DFT (PBEsol) predicts that the band of the bend of OH bonded to Hf and Si (one mode per cell) at the reacting site after the step Hf-O-H* + TiCl4 → Hf-O-TiCl3* + HCl (earlier: HfCl4 binds at O-H and loses Cl as HCl, then H2O replaces the grafted group's Cl with OH, releasing HCl (three times)) on α-cristobalite SiO2(101) with 4.9 single silanols per nm² (1.6 nm² cell) (remark: not checked against measurements; the product may have lower forms; rough, from few k-points) has a sum of the two in-plane components of the infrared intensity per cell of 120 km/mol.
DD-RSH-CAM predicts that Er<sub>Ti</sub> in rhombohedral TiBaO<sub>3</sub> (remark: this method missed its lab check) has a highest stable charge state of 1 e and a lower limit of the stable charge states of -1 e.
one-shot HSE06 on r²SCAN+rVV10 orbitals and geometries predicts that a free-standing (111) film of 6 cation layers cut from polar orthorhombic (Pca21) ZrO2 (polar axis c, with 1 × (OH⁻ added on the positive face and H⁺ added on the negative face), doped with 1 Ge for Zr per 46 Å² cell, dopants in the outermost cation layer at the polarization's positive face) (remark: not checked against measurements; sensitive to the arrangement of H; the k-mesh can miss a band edge) has an ionization potential E<sub>vac</sub> − E<sub>VBM</sub> at the positively polarized surface of 7.21 eV, an E<sub>vac</sub> − E<sub>VBM</sub> at the negative polar surface of 7.06 eV, an electron affinity of the positive polar surface of 1.98 eV, an electron affinity E<sub>vac</sub> − E<sub>C</sub> on the side with negative bound polarization charge of 1.82 eV and a computed band gap E<sub>g</sub> (counting any surface states) of 5.2 eV.
r²SCAN+rVV10 predicts that Ba- and Mo-codoped o-HfO<sub>2</sub> (Pca2₁), Ba at 3.12% and Mo at 3.12% of the cation sublattice (zero stress, single Hf<sub>30</sub>BaMoO<sub>64</sub> SQS, homogeneous polarization switching via Pbcm, O ions crossing the cation planes) (remark: this method missed its lab check; real films switch at far lower fields) has a theoretical intrinsic coercivity from the steepest slope of the polarization-reversal path, forward of 17.4 MV/cm and an intrinsic coercive field from the maximum slope of the switching path, backward of 18.9 MV/cm.
rev-vdW-DF2 predicts that H<sub>2</sub> on Ru(10-15) precovered with C7H11 (2,4-dimethylpentadienyl) at 1.8 per nm² (1.69 nm² cell, dmpd: 2,4-dimethylpentadienyl) (remark: an adsorbed state may be short-lived; it may split as it lands) has a q<sub>ads</sub> (Bader) of -0.13 e, a work function change upon adsorption, ΔΦ of -0.03 eV and a highest harmonic vibrational frequency of the adsorbate of 2042 cm^-1.
DFT (PBEsol) predicts that Al randomly substituted for Si in NiSi (Pnma, orthorhombic) (concentration 6% on the silicon sublattice, 3.1 per 100 sites overall) has a theoretical density of 6.07 g cm⁻³ and a volume change relative to the perfect crystal with the same number of lattice sites (uncertainty at least 0.5 percentage points) of 0.3 %.
PBE0-D4//rev-vdW-DF2 predicts that solid Y(hfac)3(C4H6N2)2 (C4H6N2 has SMILES Cn1ccnc1) (molecular crystal, space group C2/c, 2 formula units per primitive cell, hypothetical packing copied from the Dy analogue, an ordered model of a disordered crystal) (remark: the same calculation in rev-vdW-DF2 missed its lab check on differences between like compounds; melting and decomposition are ignored; this method overstates metal-organics' vapor pressures, on average over tenfold; a very soft mode may overstate the entropy and pressure) has a log10 vapour pressure (Pa) at 25 °C of -1.2, a log10 vapour pressure (Pa) at 75 °C of 2.3, a log10 vapour pressure (Pa) at 125 °C of 4.8, a log10 vapour pressure (Pa) at 175 °C of 6.8 and a T<sub>subl</sub> at p<sub>sat</sub> = 1 Torr of 346 K.
r²SCAN+rVV10 gives single V atom on free-standing ML 1T-PtS<sub>2</sub> with a top-bottom S vacancy pair at the shortest possible separation (at the site where it adsorbs) a q<sub>Bader</sub>(V) of 1.25 e, a Hirshfeld magnetic moment of V of 1.41 Bohr magnetons, a total magnetic moment of 1 Bohr magnetons and a d<sub>min</sub>(V–Pt) of 2.35 angstrom.
r²SCAN+rVV10 predicts that the reaction OH* + H2S → SH* + H2O (surface group's replacement) on hydroxylated wurtzite ZnO(0001), with 5.6 bridging OH per nm² (1.08 nm² cell) (remark: other bonds change too; the polar slab has an unscreened field; the product isn't quite the equation's) has a ZPE contribution to the overall reaction energy, with reactants and products both at infinite separation of 0.16 eV.
HISS gives Sn on Y's site in cubic Y2O3 (Ia-3) (on the Y site with 6 O neighbours at a mean 2.28 Å, net spin 1 μB at charge -2 and 0 μB at charge -3) (remark: one charge is never the lowest (negative U); the host also self-traps holes; such values missed their lab check) a vertical photoluminescence energy for hole capture at charge -3 of 5.04 eV.
r²SCAN+rVV10 gives the reaction Cu(HCOO)* → Cu vacancy + Cu(HCOO)(g) at a top Cu atom (originally bonded to 3 Cl) on CuCl(110) (1.60 nm² slab cell) (remark: not checked against measurements; the whole slab distorted, so it may not be the real surface) an energy change on desorption of the etch product of 3.09 eV.
rev-vdW-DF2 predicts that Al(acac)I2* → Al(acac)I* + I* on the Al/Ir-terminated IrAl(110) surface (acac: acetylacetonate) (remark: this method puts whole depositions too far uphill) has a reaction energy E<sub>rxn</sub>, non-interacting separate adsorbates of -0.67 eV.
DD-r²SCAN gives the O<sub>N</sub>–O<sub>i</sub> pair in β-Si<sub>3</sub>N<sub>4</sub> (N site with 3 Si ligands, mean bond length 1.73 Å, net spin moment 1 μB when the charge is 0 and 0 μB when it is -1) (remark: such values missed their lab check) a vertical transition energy for radiative electron capture, initial charge state 0 of 3.62 eV and a vertical photoionization energy for hole emission from charge state 0 of 3.33 eV.
ωB97M-V//r²SCAN+rVV10 gives the reaction AsH3(g) → AsH2* + H* (dissociative adsorption; AsH2 goes to the Ga atom and H to the As atom) at two bonded surface atoms (bare Ga and bare As) on bare GaAs(110) with an in-plane strain of +3.0% (in-plane supercell area 1.44 nm²) (remark: not checked against measurements) an E<sub>ads</sub> before reaction (negative = bound) of -0.66 eV and a reaction energy relative to the separated reactants of -0.83 eV.
LAK ΔSCF on r²SCAN geometries predicts that an In atom (with a share of the trapped electrons; neighbours O at 2.15, 2.17, 2.19 and 2.33 Å; nearest metal In at 2.78 Å; 1.99 Å from the defect) at an O vacancy holding one H (charge -1; as H on metal; the missing O was bonded to 2 In and 1 Zn; nearest metals In at 1.4 Å, In at 2.0 Å, Zn at 3.1 Å, Zn at 3.2 Å and In at 3.7 Å) in In-Zn-O in the amorphous phase (In:Zn at. ratio 2:1) (remark: not checked against measurements; a learned potential made the glass; metals trap two of the electrons, and in HSE06 such forms are almost never as stable as charge +1; includes a lasting rearrangement of the glass; without the cell's charged background, about 0.2 eV higher per unit of positive charge) has an In 3d core-level shift (CLS) from the mean In binding energy in the pristine film of -0.14 eV.
r²SCAN+rVV10 gives the etch step (*Si)2SiH2 → the surface without it + SiH2(g) (SiH2 leaving; once the site has reacted with 1 H2) on hydrogen-passivated Si<sub>0.5</sub>Ge<sub>0.5</sub>(100)-2×1 surface with a single H bonded to every dimer atom (initial coordination shell of Si: two H at 1.49 and 1.49 Å, two Si at 2.35 and 2.35 Å, rupture of the 2.35 Å bond, supercell area 1.22 nm²) (remark: this method missed its lab check on barriers; no saddle was found; one random arrangement of the alloy) an energy barrier of 4.93 eV.
r2SCAN meta-GGA predicts that F<sub>S</sub> in molybdenite (MoS<sub>2</sub>) (P6<sub>3</sub>/mmc, hexagonal) (net spin moment: 0 μB for charge +1, 1 μB for charge 0) (remark: this method missed its lab check) has a (0/1+) charge transition level above the VBM of 0.44 eV and a (0/1+) charge transition level below the CBM of 0.55 eV.
rev-vdW-DF2 gives the reaction CoCp(CO)2* → Co(CO)2* + (Cp)* on Si-terminated CoSi2(111) precovered with 6.1 Co per nm² (slab cell with a surface area of 1.49 nm²) (remark: this method missed its lab check on clean surfaces' barriers; DFT didn't follow the whole path) an energy of the activated complex relative to the reactant in the gas phase of -2.17 eV.
r²SCAN on HSE06 geometries predicts that the Nb<sub>Hf</sub>–Si<sub>Hf</sub> pair in monoclinic HfO<sub>2</sub> (charge -1, spin 1, about C1 symmetry, nucleus: O with 2 Hf at 2.01 to 2.07 Å and 1 Nb at 2.15 Å, 2.15 Å from the atom with the most spin) has a quadrupolar coupling constant χ of oxygen-17 of -1.53 MHz and a local spin population from Voronoi analysis of 0.071 electrons.
r2SCAN meta-GGA predicts that near-interface oxygen vacancy in a-La<sub>2</sub>O<sub>3</sub>/a-SiO<sub>2</sub> (2.4 Å from interface 1 on the amorphous La<sub>2</sub>O<sub>3</sub> side, bonded to 3 La atoms, E<sub>F</sub> at the valence-band top of amorphous La<sub>2</sub>O<sub>3</sub>, relative to molecular O<sub>2</sub>) (remark: one site in one model; not checked against measurements) has a formation energy of the +1 charge state of 2.68 eV and a formation energy of the 0 charge state of 5.86 eV.
r²SCAN+rVV10//rev-vdW-DF2 predicts that the conversion of Ni(CH<sub>3</sub>NC(CH<sub>3</sub>)NCH<sub>2</sub>) to Ni plus CH<sub>3</sub>NC(CH<sub>3</sub>)NCH<sub>2</sub> (all adsorbed) on a Ni<sub>2</sub>Al<sub>3</sub>(10-11) slab terminated by Al atoms (remark: the same calculation in rev-vdW-DF2 missed its lab check; the saddle has no imaginary mode on a rigid slab) has a forward activation barrier from the adsorbed reactant of 0.78 eV.
r2SCAN meta-GGA predicts that potassium impurity atoms dissolved in Hf (P6<sub>3</sub>/mmc, hexagonal) (remark: this method missed its lab check on differences between solutes) has an equilibrium vacancy-mechanism diffusion activation energy Q, measured from its lowest-energy site of 3.15 eV.
CCSD(T)//ωB97X-D3(BJ) predicts that the gas-phase dissociative ionization e⁻ + MoMeCl5 → MoCl5 + CH3⁺ + 2 e⁻ (remark: not checked against measurements; some of this molecule's thresholds have a large triples correction) has a thermochemical threshold E<sub>th</sub>(0 K) of 10.37 eV.
HISS gives As on Ga's site near the interface of HfO2 on GaAs(110) (4.9 Å into the GaAs from interface 2, the lower (110) face of GaAs against HfO2, at a site bonded to 4 As) (remark: one site in one model; a metastable level in HSE06; the same calculation in HSE06 missed its lab check) a (-1/-2) charge transition level above the VBM of GaAs of 1.13 eV.
LC-ωPBE-D3(BJ)/SMD//B3LYP-D4 predicts that the aqueous cleavage of the Si-N bond of Si(NH2)2F-NHSiH3 (a cluster model of silicon nitride) by H2PO4⁻ (3 further explicit waters, etchant at 1 mol/L, associative path) (remark: this method missed its lab check; the change with temperature is unreliable; probably overstates the barrier, as another protonated group would leave first; rough, as its top isn't a saddle; B3LYP-D4 and ωB97M-V disagree, so the saddle may be misplaced; ωB97M-V's Si-N barriers are far below those from measured etch rates) has a log10 of the pseudo-first-order Eyring rate constant per bond in s⁻¹ at 80 °C and 1 mol/L etchant of 2.2 and a log10 of the pseudo-first-order Eyring rate constant per bond in s⁻¹ at 160 °C and 1 mol/L etchant of 4.4.
optB86b-vdW on r²SCAN geometries gives La<sub>Sc</sub> in AlSc (Pm-3m, cubic) (chemical potentials bounded by the elemental phases or spontaneous vacancy formation, competing compounds not considered) (remark: not checked against measurements; may not be converged with the cell's size) a La impurity formation energy in the Sc-rich limit, referenced to bulk La of 0.86 eV and a La impurity formation energy in the Al-rich limit, referenced to bulk La of -0.09 eV.
r²SCAN with HSE06 band edges gives Co<sub>i</sub> in luzonite AlGa<sub>3</sub>As<sub>4</sub> (ordered alloy, chemical potentials referenced to the elemental phases) (remark: a lower state may be missing; not checked against measurements) a midgap formation energy of 1.84 eV and an equilibrium charge state for a mid-gap Fermi level of 1 e.
HSE06 on r²SCAN geometries predicts that GaN:Sb (P63mc, [Sb] = 1.2×10²¹ cm⁻³, 2.78% of N sites) (neutral dopants on a regular lattice, r2SCAN cell of the dopant-free crystal, SOC off) (remark: not checked against measurements) has an energy of the lowest VBM-derived level in the doped crystal relative to the undoped VBM of -0.158 eV, a share of the valence-band-edge spectral weight in the lowest split level of 78 %, an E<sub>v</sub>(doped) − E<sub>v</sub>(undoped) for the second-lowest sublevel of the split edge of 1.279 eV and a spectral weight carried by the second-lowest component of the split valence band maximum of 15 %.
HSE06+rVV10 on r²SCAN+rVV10 geometries predicts that one Pt atom on free-standing pristine monolayer 1H-WSe2, at 2% biaxial tension (remark: the same calculation in r2SCAN+rVV10 missed its lab check) has an E<sub>bind</sub> at the most favourable binding site, free-atom reference, positive when bound of 2.75 eV.
HSE06-D3(BJ)//r²SCAN+rVV10 predicts that the etch reaction LaCl3(s) + 3 CH3OH(g) → La(OCH3)3(g) + 3 HCl(g) of bulk LaCl3 (P63/m) (remark: only r2SCAN+rVV10 has a lab check's verdict) has a ΔE<sub>overall</sub> per atom removed of 5.56 eV.
HSE06 on r²SCAN geometries gives a Zn atom (bonded to 4 O; 3.79 Å from the defect) at an O vacancy (charge +2; the missing O was bonded to 3 In and 1 Zn; nearest metals In at 2.3 Å, In at 2.3 Å, In at 2.4 Å, Zn at 2.8 Å and Zn at 3.3 Å) in amorphous In-Ga-Zn oxide (In:Ga:Zn = 2:1:3) (remark: such values missed their lab check; a learned potential made the glass) a ⁶⁷Zn quadrupole coupling constant (C_Q) of 19.4 MHz.
optB88-vdW//rev-vdW-DF2 predicts that the reaction Cu(cyclo[CH2CH2CHCHCH2CHCHCH])(hfac)* → Cu(hfac)* + cyclo[CH2CH2CHCHCH2CHCHCH]* on Al/Cu-terminated θ-CuAl2(101) (hfac: hexafluoroacetylacetonate) (remark: this method puts whole depositions too far uphill; a bond is so stretched that an adsorbate may be little more than its pieces) has a reaction energy E<sub>rxn</sub>, non-interacting separate adsorbates of -0.36 eV.